{"formula": "anatase TiO₂:Ba (2 Ba replacing Ti, 2 O vacancies, 8-formula-unit cell)", "case": "lowest-energy configuration found, relaxed to zero stress, space group P1̄", "xc": "DFT (PBEsol)", "remark": "not checked against measurements; the anatase cell is probably only metastable", "mean bond length of Ti [Å]": 1.874, "shortest bond of Ti [Å]": 1.722, "effective coordination number of Ti": 4.5, "largest displacement of Ti from its ideal site [Å]": 0.47, "mean bond length of Ba [Å]": 2.676, "shortest bond of Ba [Å]": 2.534}
{"formula": "amorphous mixed oxide of indium, gallium and zinc in the atomic proportions 4:2:3", "case": "In atom (bonded to 6 O; 3.73 Å from the defect) at an O vacancy holding two H (charge +2; as one H on metal and a hydroxyl; the missing O was bonded to 2 In and 2 Ga; nearest metals Ga at 1.8 Å, Ga at 2.2 Å, In at 2.4 Å, In at 2.5 Å and Zn at 3.5 Å)", "xc": "HSE06 on r2SCAN geometries", "remark": "such values missed their lab check, which had only other elements; a learned potential made the glass", "quadrupole coupling C_Q of ¹¹⁵In [MHz]": -118}
{"formula": "near-interface O vacancy in SiO₂/GaN(11̄00)", "case": "0.7 Å deep in the a-SiO₂ layer measured from interface 2, bonded to 1 Ga and 1 Si", "xc": "TASK", "remark": "one site in one model; not converged with the cell's size; the same calculation in HSE06 missed its lab check", "transition level above valence band of GaN (+2/0) [eV]": 1.07}
{"formula": "gas-phase dissociation SiH2(OEt)⁺ → SiH(OEt)⁺ + H", "xc": "ωB97M-V//ωB97X-D3(BJ)", "remark": "not checked against measurements", "dissociation energy at 0 K [eV]": 3.70}
{"formula": "ScNi", "sg": "#221", "case": "at the r2SCAN equilibrium geometry", "xc": "DFT (PBEsol)", "mean Fermi velocity [×10⁵ m/s]": 6.00}
{"formula": "lone rhodium adatom at a B step on Rh(111) whose edge has zinc in every second site", "xc": "transition-state theory on PBEsol", "remark": "the same calculation in r2SCAN+rVV10 missed its lab check on barriers; the adatom is metastable, as it's lower once it enters or rearranges the surface; the added element's arrangement is assumed; the prefactor is assumed, and may be tenfold off", "rate per path of descending the step by exchange (25 °C) [s⁻¹]": 1.6e+06, "rate per path of descending the step by exchange (100 °C) [s⁻¹]": 2.8e+07, "rate per path of descending the step by exchange (250 °C) [s⁻¹]": 7e+08, "rate per path of descending the step by exchange (400 °C) [s⁻¹]": 4.2e+09}
{"formula": "amorphous Al2O3", "case": "reaction Al-O + H2 → Al-H + H-O of one molecule with one Al-O bond, at one 1.72 Å bond picked for a low transition state, with the attacked Al bonded to 4 O, and the leaving O to 3 Al at angles of 127° and 148° to the bond", "xc": "rev-vdW-DF2 on r2SCAN+rVV10 geometries", "remark": "the same calculation in r2SCAN+rVV10 missed its lab check on reaction energies; a learned potential made the glass; other bonds change too; the search is unsure in glasses with a metal; the attacked bond doesn't fully break; includes a lasting rearrangement of the glass", "reaction energy (from the free gas and the empty glass, negative if favourable) [eV]": 1.00}
{"formula": "2,4-pentanedione (enol form) adsorbed on the bare (101̄0) surface of AlN", "case": "1.08 intact molecules per nm²", "xc": "rev-vdW-DF2//r2SCAN+rVV10", "remark": "not checked against measurements; at best metastable, as a reacted form is lower in r2SCAN+rVV10", "adsorption energy (negative if bound) [eV]": -2.97}